First-principles data

At the ωB97M-V//r2SCAN+rVV10 level, SiCl2 adsorption on OH- and H-covered Si(100)-2×1, one OH and one H per dimer, all OH on the same side of the row (undissociated, 0.85 molecules/nm²) (remark: not checked against measurements; at best metastable, as a reacted form is lower in r2SCAN+rVV10) shows an electronic adsorption energy ΔE_ads, exothermic negative of -1.27 eV.
According to r2SCAN+rVV10, TiCl4 adsorbed on hydroxylated rutile SnO2(110), with 4.7 terminal OH and 4.7 bridging OH per nm² (coverage 0.78 per nm², intact) (remark: not checked against measurements; depends on the slab's thickness) has an electronic adsorption energy ΔE_ads, exothermic negative of -1.03 eV.
According to RPBE//rev-vdW-DF2, BH2Cl adsorbed on Mo(111) (remark: the same calculation in rev-vdW-DF2 missed its lab check; some starts fell apart, so it may be short-lived) has an adsorbate binding energy (negative = attractive) of -1.86 eV and an energy of formation from BH3(g), HCl(g) and H2(g) of -2.74 eV.
At the HSE06-D3//r2SCAN+rVV10 level, SiH2(NEt2)2 adsorbed on amorphous InGaZnO4 with 6.9 OH per nm² (undissociated, 0.43 molecules/nm²) (remark: not checked against measurements; one small patch, and a learned potential made the glass; the surface is metastable, as it has a lower form; at best metastable, as a reacted form is lower in r2SCAN+rVV10; a bond of the surface opens) shows an electronic adsorption energy ΔE_ads, exothermic negative of -1.66 eV.
At the optB88-vdW//rev-vdW-DF2 level, NH3 on NH/Ru(0001) at a precoverage of 9.8 NH/nm² (lateral cell area: 1.02 nm²) (remark: the same calculation in rev-vdW-DF2 missed its lab check on clean surfaces; the layer rearranges into a higher form than its reference, and a lower one may exist) shows an adsorbate binding energy (negative = attractive) of -0.52 eV and an adsorption energy relative to that on the clean surface (positive = destabilized) of 0.65 eV.
According to r2SCAN+rVV10, O2/InP(110), clean surface (undissociated, 0.68 molecules/nm²) (remark: this method missed its lab check; a bond of the surface opens) has an electronic adsorption energy ΔE_ads, exothermic negative of -1.15 eV.
At the rev-vdW-DF2 level, SiH3F adsorbed on the W (110) facet (remark: this method missed its lab check) shows an adsorbate binding energy (negative = attractive) of -2.72 eV and an energy of formation from HF(g), SiH4(g) and H2(g) of -3.82 eV.
At the rev-vdW-DF2 level, cyclo[CH2CH2CH2CH2CH2] adsorbed on Si-terminated tetragonal MoSi2(112) (remark: this method missed its lab check) shows an adsorbate binding energy (negative = attractive) of -0.43 eV and a ΔE_f [CH4(g)/H2(g) reference] of 3.03 eV.
According to RPA+rSE@PBEsol//r2SCAN+rVV10, HF adsorbed on α-cristobalite SiO2(101) with 4.9 NH2 per nm² (coverage 0.61 per nm², intact) (remark: not checked against measurements; the surface is metastable, as it has a lower form) has an electronic adsorption energy ΔE_ads, exothermic negative of -0.66 eV.
At the rev-vdW-DF2//r2SCAN+rVV10 level, SiMe3Cl adsorbed on hydroxylated anatase TiO2(001), with 4.7 terminal OH per nm² (undissociated, 0.78 molecules/nm²) (remark: not checked against measurements; the real surface's reconstruction is left out) shows an electronic adsorption energy ΔE_ads, exothermic negative of -0.53 eV.
At the rev-vdW-DF2//r2SCAN+rVV10 level, acetic acid adsorbed on fluorinated monoclinic HfO2(-111), with 18.3 F per nm² (coverage 0.76 per nm², intact) (remark: not checked against measurements; the surface is metastable, as it has a lower form; a bond of the surface opens) shows an electronic adsorption energy ΔE_ads, exothermic negative of -1.26 eV.
According to r2SCAN+rVV10, HfCp(NMe2)3 adsorbed on diamond(100)-(2×1), with one H on each dimer atom (undissociated, 0.99 molecules/nm²) (remark: not checked against measurements) has an electronic adsorption energy ΔE_ads, exothermic negative of -0.78 eV.
According to RPBE//rev-vdW-DF2, Ni(dmap)2 adsorbed on Ni-terminated δ-Ni2Si(100) (axes b < a < c) (dmap: 1-dimethylamino-2-propoxide) (remark: the same calculation in rev-vdW-DF2 missed its lab check) has an adsorbate binding energy (negative = attractive) of -0.37 eV and an energy of formation from Ni(s), CH4(g), H2O(g), NH3(g) and H2(g) of 12.21 eV.
At the HSE06-D3//r2SCAN+rVV10 level, SiH3(NMe2) adsorbed on bare hexagonal La2O3(0001) (undissociated, 0.83 molecules/nm²) (remark: not checked against measurements) shows an electronic adsorption energy ΔE_ads, exothermic negative of -1.59 eV.
At the HSE06-D3//r2SCAN+rVV10 level, BuNH2 adsorbed on 4H-SiC(0001), with one OH on each top Si atom (undissociated, 1.02 molecules/nm²) (remark: not checked against measurements; an idealized termination) shows an electronic adsorption energy ΔE_ads, exothermic negative of -0.73 eV.
According to ωB97M-V//r2SCAN+rVV10, AlMe2Cl adsorbed on hydroxylated α-Al2O3(0001), with 15.3 bridging OH per nm² (undissociated, 0.73 molecules/nm²) (remark: not checked against measurements; counts from the monomer, though the vapour can be largely dimers) has an electronic adsorption energy ΔE_ads, exothermic negative of -2.01 eV.